Crystal	Theory	Remark	Thermochemical threshold energy at 0 K [eV]
gas-phase reaction e + FeF(CO)3 → Fe(CO)3 + F⁺ + 2e	B2GP-PLYP-D3(BJ)//ωB97X-D3(BJ)	not checked against measurements; a ground state's spin is unsure; spin-contaminated	21.27